Calculated properties

monoclinic Ba2Ag2TeSe2 in C2/m by r2SCAN+rVV10 shifted to the HSE06 gap => refractive index at long wavelengths 2.57, electronic permittivity 6.62, refractive index at 589 nm 2.94, birefringence at long wavelengths 0.172, birefringence at 589 nm 0.312, onset of direct absorption at 1 per μm 1.81 eV
BiCu2Cl6 in C2 by r2SCAN+U+rVV10 => band centre from the valence band top (filled shells, Cl 3p) -2.57 eV
tetragonal V2Ru3Zn in P4/mmm by r²SCAN => reflectance (450 nm) 64 %, reflectance (550 nm) 65 %, reflectance (633 nm) 66 %, reflectance (650 nm) 65 %
tetragonal ZrAg2Zn3 in P4/mmm by r²SCAN => plasma frequency 5.63 eV, rms Fermi velocity 7.22 ×10⁵ m/s, resistivity times mean free path 11.8 ×10⁻¹⁶ Ω m², lowest plasma frequency 4.30 eV, highest plasma frequency 6.19 eV, resistivity times mean free path along best axis 9.56 ×10⁻¹⁶ Ω m²